DFT results

Task: estimate the AM05 result for ordered LiGa$_{0.5}$In$_{0.5}$O$_{2}$ (space group C222$_{1}$).
Answer: calculated bandgap energy 2.34 eV

Q: What does DFT-r2SCAN give for a (11-20) slab of ScCuTe$_{2}$ (space group P3m1) (film 8.5 angstroms in thickness)?
A: The calculated bandgap energy is 1.20 eV.